First-principles data

trigonal Bi₂Se [#164], Mo on the Bi site (site 2 of 4), x_Mo = 4.17% by PBEsol (remark: doubtful) → density of states within about 0.4 eV of the Fermi level 0.480 states/eV per atom
tetragonal CaPtSi₃ [#107], Sc on the Ca site, 1 out of 5 by PBEsol → density of states within about 0.4 eV of the Fermi level 0.296 states/eV per atom
trigonal ZrWS₂Se₂ [#156] by GFN1-xTB (tight binding) (remark: doubtful: it relaxed to a cell whose proportions differ from the given one's by over 8%) → density of states within about 0.4 eV of the Fermi level 0.304 states/eV per atom
tetragonal Fe₂AsI [#99] by LDA → density of states within about 0.4 eV of the Fermi level 0.757 states/eV per atom, spin polarisation near the Fermi level -11.23 %, largest spin moment on one atom 2.159 μB
Ga6PAs3Sb2 [Cm] by PBE → density of states within about 0.4 eV of the Fermi level 0.319 states/eV per atom
monoclinic HfTiSSe₃ [#12] by rev-vdW-DF2 → density of states within about 0.4 eV of the Fermi level 0.251 states/eV per atom
D019 MoCo3 [P63/mmc] by r²SCAN+rVV10 → density of states within about 0.4 eV of the Fermi level 0.696 states/eV per atom, spin polarisation near the Fermi level 4.05 %, largest spin moment on one atom 0.810 μB
rhombohedral GeSiCSn [#160] by PBEsol → density of states within about 0.4 eV of the Fermi level 0.225 states/eV per atom
monoclinic Hf₂Zr₂TaNbN₆ [#5] by r2SCAN → density of states within about 0.4 eV of the Fermi level 0.321 states/eV per atom
fcc Ni by PBEsol (remark: doubtful: the average over energy may be far from the value at the Fermi level itself, and can even change the other way) → density of states within about 0.4 eV of the Fermi level 1.508 states/eV per atom
cubic Laves phase YAl₂ by AM05 (remark: doubtful) → density of states within about 0.4 eV of the Fermi level 0.505 states/eV per atom
Li3Ag [Fm-3m] by r2SCAN → density of states within about 0.4 eV of the Fermi level 0.343 states/eV per atom